Calculated properties

Q: What does HSE give for the (100) surface of LiCa2InGe2 in Pnma (ending in Li (out of LiCa) over Ca (out of LiCa) and CaIn, from the bulk band edges)?
A: The ionization energy is 2.41 eV.

Task: estimate the HSE result for a substitutional B impurity at the Si site in 8H-silicon carbide (Wyckoff site 2b, x = 1/3, y = 2/3, z = 0.75) (remark: further charges may be stable).
Answer: FWHM at room temperature of the luminescence from electron capture by a centre of charge 0 0.70 eV